Calculated properties

According to GGA-PBE, PtNi3AuZn3 in P-4m2, No. 115 ((100)-plane biaxial strain: -1.6%) (remark: doubtful: the average over energy may be far from the value at the Fermi level itself, and can even change the other way) has a density of states N(E) averaged over approximately EF ± 0.2 eV of 0.661 states/eV per atom.
According to DFT-LDA, a free-standing 2D crystal of RuNiCl6 (both in-plane lattice constants changed by -0.5%) has a ΔE vs. the undeformed cell of 0.367 meV atom⁻¹ and an average in-plane stress σ2D (+ tensile, − compressive) of -0.317 N/m.
At the DFT-LDA level, Cu2Ga2SSe3 in C2, No. 5 shows a directional harmonic mean hole mass ⟨1/mh*⟩⁻¹ of 0.158 m_e.
According to revPBE, cubic BaRuO3 (+1% [111] uniaxial strain) (remark: doubtful) has a density of states N(E) averaged over approximately EF ± 0.2 eV of 0.517 states/eV per atom and a largest local magnetic moment (spin contribution) of 1.117 μ_B.
At the MACE-MPA-0 (machine-learned potential) level, FeVN2 in R-3m, No. 166 (remark: doubtful: it relaxed to a cell whose proportions differ from the given one's by over 8%) shows a bulk modulus B0 of 269 GPa.
According to GGA-PBE, EuPd2Ge2 in P4/nmm, No. 129 (under 12 GPa) has a length of lattice vector a of 4.188 Å, a lattice constant c of 10.10 Å, a mass per unit volume of 9.563 g/cm3, an average nearest-neighbor distance of 2.587 Å, a smallest first-neighbour distance of palladium of 2.399 Å and a longest Pd–neighbour distance in the first coordination sphere of 2.479 Å.
At the rigid-ion Morse (force field) level, cubic BaZrO3 shows a bulk modulus B0 of 181 GPa.
According to r²SCAN, hexagonal TiB2 has a bulk modulus B0 of 262 GPa. In the lab, it shows a bulk modulus of 244 GPa.
According to GGA-PBEsol, LaIn3 in Pm-3m, No. 221 has a Poisson's ratio νH in the Hill approximation of 0.264, a longitudinal acoustic velocity (polycrystalline average) of 3.646 km s⁻¹, a transverse acoustic velocity vT in polycrystalline form of 2.066 km s⁻¹ and a ΘD (elastic) of 230.7 K. As measured, it has a Debye temperature of 168.5 K (calorimetric, from lattice specific heat above 20 K).
At the GGA-PBE level, CuAu-I ordered InGaAs2 shows a volume per atom of 26.6 Å³/atom.
According to rev-vdW-DF2, ReTe2 in P-3m1, No. 164 has a DOS at the Fermi level of 0.562 states/eV per atom, a Fermi velocity averaged over the Fermi surface of 3.740 10⁵ m/s, a spin polarization near the Fermi level of 89.77 %, a largest local magnetic moment (spin contribution) of 1.007 μ_B and a total-energy difference E − E_R3m of 106.4 meV atom⁻¹.
According to GGA-PBEsol, InGa2P3 in Imm2, No. 44 ((001)-plane biaxial strain: -2%) has a ΔE vs. the undeformed cell of 7.014 meV atom⁻¹ and an average in-plane stress (tensile positive) of -2.574 GPa.